DFT results

Within DFT-r2SCAN, V<sub>4</sub>Bi<sub>6</sub>CaO<sub>20</sub> in P-1, triclinic is found to have a formation enthalpy of -2.10 eV/atom.

LuScS2Cl2 in Pmm2 was studied in r2SCAN+rVV10, where its formation enthalpy equals -2.40 eV/atom.

Within DFT-r2SCAN, In<sub>2</sub>CaP<sub>2</sub> in P6<sub>3</sub>/mmc, hexagonal is found to have a formation enthalpy of -0.78 eV/atom.

AlZn<sub>2</sub>CuTe<sub>4</sub> in I-42m, tetragonal was studied in r2SCAN+rVV10, where its formation enthalpy equals -0.47 eV/atom.

Within r2SCAN+rVV10, a chemically disordered alloy of InP<sub>0.378</sub>As<sub>0.622</sub> in F-43m, cubic is found to have a formation enthalpy of -0.35 eV/atom.

A random alloy of Ni0.938Ge0.062O in Fm-3m was studied in r2SCAN+U, where its formation enthalpy equals -1.17 eV/atom.

Within DFT-r2SCAN, double perovskite OsNiBa<sub>2</sub>O<sub>6</sub> is found to have a formation enthalpy of -2.06 eV/atom.

AcScF6 in R-3 was studied in DFT-r2SCAN, where its formation enthalpy equals -4.30 eV/atom.

PaRbCl<sub>6</sub> in R-3m, rhombohedral was studied in r2SCAN+rVV10, where its formation enthalpy equals -2.27 eV/atom.

Within DFT-r2SCAN, a chemically disordered alloy of Ag<sub>0.75</sub>Hf<sub>0.25</sub> in P6<sub>3</sub>/mmc, hexagonal is found to have a formation enthalpy of 0.09 eV/atom.

Within r2SCAN+rVV10, a random alloy of CuGaTe0.208S1.792 in I-42d is found to have a formation enthalpy of -0.65 eV/atom.

Within r2SCAN+rVV10, a random alloy of TiTeS in P-3m1 is found to have a formation enthalpy of -1.16 eV/atom.

Within DFT-r2SCAN, a chemically disordered alloy of Hf<sub>2.5</sub>Sc<sub>2.5</sub>Ge<sub>4</sub> in Pnma, orthorhombic is found to have a formation enthalpy of -0.83 eV/atom.

Within DFT-r2SCAN, a chemically disordered alloy of Mo<sub>0.5</sub>Co<sub>1.5</sub>B in I4/mcm, tetragonal is found to have a formation enthalpy of -0.12 eV/atom.

MoBiO<sub>4</sub> in Cmcm, orthorhombic was studied in r2SCAN+U, where its formation enthalpy equals -1.76 eV/atom.

Within DFT-r2SCAN, a chemically disordered alloy of Nb<sub>2.429</sub>Hf<sub>2.571</sub>Te<sub>4</sub> in I4/m, tetragonal is found to have a formation enthalpy of -0.60 eV/atom.